- pristine Mo(110) compared to a-Ta2O5 with a surface OH density of 4.7 per nm², initial uptake of MoCl5 after the inhibitor pyridine (100 Pa; a full layer wherever it stays), p_precursor = 10 Pa: transition-state theory on r²SCAN+rVV10 (no better than guessing on published processes) (remark: this method missed its lab check on sticking probabilities; first steps on ideal surfaces, not a film's selectivity; one patch of a glass that a learned potential made; the limits are for a further step that takes 1 s or no time; the slab has a lower form; this approach missed its lab check on selectivity; uptake on Mo(110) may be too high; uptake on Ta2O5 may be too high) lower bound on the orders of magnitude by which uptake is faster on Mo(110) than on Ta2O5 at 550 °C -4.7, orders of magnitude by which uptake on Mo(110) is faster than on Ta2O5 at 550 °C, upper limit 0.0